First-principles data

## P63/m Nb3S4(10-10) on Im-3m Mo(100)
r2SCAN+rVV10 results
work per unit area to separate the interface into two free surfaces: 2.55 J/m^2
shortest distance across the interface: 2.31 Å
work function difference (film minus the substrate): 1.14 eV

## Fm-3m Ir2P(100)/Pm-3m RbCaF3(100) interface
r2SCAN+rVV10 results
remark: this method failed a lab check: work of separation
work per unit area to separate the interface into two free surfaces: 0.822 J/m^2

## Pnma Ni2Si(101)/I-42d CuInSe2(110) interface
r2SCAN+rVV10 results
remark: this method failed a lab check: work of separation
work per unit area to separate the interface into two free surfaces: 1.55 J/m^2

## P63/mmc Cr2AlC(0001)/P-6m2 InSe(0001) interface, coincidence cell 2
r2SCAN+rVV10 results
remark: this method failed a lab check: work of separation
work per unit area to separate the interface into two free surfaces: 1.72 J/m^2

## Fm-3m ScSe(100)/P6/mmm CoSn(0001) interface
r2SCAN+rVV10 results
work per unit area to separate the interface into two free surfaces: 2.00 J/m^2
shortest distance across the interface: 2.27 Å
work function difference (film minus the substrate): -1.55 eV

## I-42d CdSiAs2(101)/Pn-3m Cu2O(110) interface
r2SCAN+rVV10 results
work per unit area to separate the interface into two free surfaces: 1.06 J/m^2
shortest distance across the interface: 2.20 Å
interface dipole potential: 0.161 eV

## R-3m Sb(0001)/Cmcm CaAg(001) interface
r2SCAN+rVV10 results
work per unit area to separate the interface into two free surfaces: 1.28 J/m^2
shortest distance across the interface: 2.75 Å
work function difference (film minus the substrate): 1.05 eV

## Cmcm CaAg(010) on P63/mmc Zr2N2S(0001)
r2SCAN+rVV10 results
remark: this method failed a lab check: work of separation
work per unit area to separate the interface into two free surfaces: 1.05 J/m^2

## Pm-3m PrB6(111)/P-62m NaO(0001) interface
r2SCAN+rVV10 results
remark: this method failed a lab check: work of separation
work per unit area to separate the interface into two free surfaces: 4.13 J/m^2

## Im-3m W(110) on P-4m2 CdZnTe2(100) [zincblende (110)]
r2SCAN+rVV10 results
remark: this method failed a lab check: work of separation
work per unit area to separate the interface into two free surfaces: 1.86 J/m^2

## Cmcm HfSi2(010) on Pmc21 AlGaN2(010) [wurtzite (10-10)]
r2SCAN+rVV10 results
remark: this method failed a lab check: work of separation
work per unit area to separate the interface into two free surfaces: 2.58 J/m^2

## R-3m SrCN2(11-20)/R-3c Al2O3(01-12) interface, coincidence cell 2
r2SCAN+rVV10 results
work per unit area to separate the interface into two free surfaces: 1.03 J/m^2
shortest distance across the interface: 2.00 Å
interface dipole potential: -2.06 eV